According to r2SCAN, a neutral C interstitial in SnSi6C7 [#146] (pure-element reservoirs, 28-atom supercell) has a defect formation energy of 5.44 eV.
According to r2SCAN, CaWF6 [Fm-3m] has a ΔEf of -3.05 eV/atom.
At the r2SCAN level, MgSb4Te7 [#164] shows a calculated maximum bandgap in the neighbourhood of the Fermi energy of 0.441 eV and a calculated HOMO-LUMO gap of 0.441 eV.
According to PBEsol, Mn5Ta4Ti [#123] has a ΔEf of -0.29 eV/atom.
At the r2SCAN level, the (10-10) face of BiSn2Cu3 [#194] (film 3.6 angstroms in thickness) shows an average distance from each atom to its closest neighbor of 2.581 Å, a film thickness (nucleus to nucleus) of 2.204 Å and a shortest nearest-neighbor distance of 2.524 Å.
According to optB88-vdW, Zr5C4O [#12] has a DOS near EF (about ±0.4 eV) of 0.298 states/eV per atom.
According to PBEsol, the (010) surface of Rh2CuAl8 [C2/m] (13.6 Å film) has a DOS near EF (about ±0.2 eV) of 0.291 states/eV per atom.
At the PBEsol level, the (110) face of Pd3Se [#63] (film 13.6 angstroms in thickness) shows a surface energy σ of 1.17 J m⁻².
According to TASK, a neutral Bi-on-Te antisite (3-fold site) in a sheet of Bi2Sb2Se3Te3 (20-atom cell) (remark: doubtful) has an ionisation energy of 4.92 eV.
At the PBEsol level, HfLa2CaO6 [#14] (remark: without LO-TO splitting) shows a highest Γ-point phonon frequency of 662 1/cm.
According to HSE06, Al at the Ga position (site 2 of 4) in ordered GaP0.125As0.875 [#146] (1 out of 16) has a substitution energy E_sub of -0.33 eV.
According to PBEsol, Pd at the Co position (site 2 of 4) in Co8NbHf2Sc [#160] (1 out of 24) has a DOS near EF (about ±0.4 eV) of 1.268 states/eV per atom.
At the HSE03 level, ordered In0.2Ga0.8As [#8] shows a calculated maximum bandgap in the neighbourhood of the Fermi energy of 0.669 eV and a calculated HOMO-LUMO gap of 0.669 eV. Experimentally, In0.2Ga0.8As (alloy, F-43m) has a band gap of 1.13 eV (film, 300 K, direct; epitaxial single crystal on (100) GaAs, n = 1e17-1e18 cm-3, electroreflectance).
According to SevenNet-0 (machine-learned potential), ThK4Se4 [#2] has a cell volume per atom of 37.9 A^3/atom.
According to PBEsol, neutral antisite Ni on the Cu sublattice (site 1 of 2) in In2Cu2NiRhZr2 [#115] (cell size N_atoms = 32) has a DOS near EF (about ±0.4 eV) of 0.590 states/eV per atom.
According to GAM, IrGeP [Pmn21] has a compression modulus of 148 GPa.
At the mTASK level, a sheet of MnS2O6F2 [#147] (1 monolayer) shows a largest local magnetic moment (spin contribution) of 4.732 μB.
At the HSE06 level, the (100) face of Pt4Mo [#87] (film 9.3 angstroms in thickness) shows a workfunction of 5.25 eV.
At the r2SCAN level, Ir2LaGeSi [#107] shows a unit cell dimension a of 4.159 Å, a lattice constant c of 10.51 Å, a crystallographic density Dx of 11.41 g/cc, an average distance from each atom to its closest neighbor of 2.575 Å and a shortest nearest-neighbor distance of 2.387 Å.
According to HSE06, the (010) face of Ga5NPAs3 [#8] (film 5.7 angstroms in thickness) has an ionisation energy of 5.74 eV.
According to OFR2, Fe2Co2Pd4AsP3 [Fmm2] (remark: doubtful: it includes the strain energy of another functional's geometry) has a ΔEf of -0.47 eV/atom.
According to MACE-MPA-0 (machine-learned potential), SnPb3HgSe5 [Cm] (remark: doubtful: the cell and its end members may not have kept one structure) has an alloy formation enthalpy from the C2/m parent compounds Sn4HgSe5 and Pb4HgSe5 of -1.370 meV atom⁻¹.
At the HSE06 level, the (010) face of Ni2Ti4P3 [#38] (film 5.4 angstroms in thickness) shows a DOS near EF (about ±0.2 eV) of 0.649 states/eV per atom.
According to r2SCAN, Cr at the Zn position in Ga2ZnO4 [#141] (1 out of 4) (remark: doubtful: the cell's symmetry or starting geometry may have kept it from a lower structure) has a unit cell dimension a of 5.901 Å and a lattice constant c of 8.441 Å.
According to PBEsol, Au at the Pd position (12-fold site) in SnPd7P2 [#69] (1 out of 21) has a DOS near EF (about ±0.4 eV) of 0.445 states/eV per atom.
According to WC, AlAu4Sc2Mg [#166] has a DOS near EF (about ±0.4 eV) of 0.462 states/eV per atom.
At the vdW-DF2 level, Sc3Pt3CuGe2 [P-62m] (remark: doubtful: it includes the strain energy of another functional's geometry) shows a ΔEf of -0.78 eV/atom.
According to r²SCAN+rVV10, a neutral C-site vacancy (next to 2 Fe) in FeY2C2 [#12] (cell size N_atoms = 30) has a DOS near EF (about ±0.4 eV) of 0.498 states/eV per atom, a DOS spin polarization near EF of -20.52 %, a total magnetic moment per cell of 10.89 μB and a largest local magnetic moment (spin contribution) of 2.456 μB.
At the HSEsol level, the (010) face of ordered Cd0.8Hg0.2Se0.4Te0.6 [#160] (film 4.5 angstroms in thickness) shows a CBM depth below vacuum of 3.43 eV.
At the PET-MAD-S 1.6 (machine-learned potential) level, Ag3SF2 [#71] shows a ΔEf of -0.91 eV/atom.
According to TASK, a neutral Rh-on-Ge antisite in CaPdRhGe2 [I-4m2] (25-atom cell) has a DOS near EF (about ±0.4 eV) of 0.459 states/eV per atom.
According to HSE06, the (001) surface of Co4PtNi8 [C2/m] (10.2 Å film) has a calculated bandgap energy of 0.00 eV.